Simulation summary

Formula	Space group	Method	Remark	Result
Ba<sub>2</sub>Cu<sub>6</sub>Ga<sub>3</sub>Sr	C2/m, monoclinic	MACE-MPA-0 (machine-learned potential)	-	volume per atom 22.7 Å^3/atom
AsGa<sub>5</sub>N<sub>2</sub>Sb<sub>2</sub>	Cm, monoclinic	SCAN+rVV10	doubtful: it includes the strain energy of another functional's geometry	formation enthalpy -0.09 eV/atom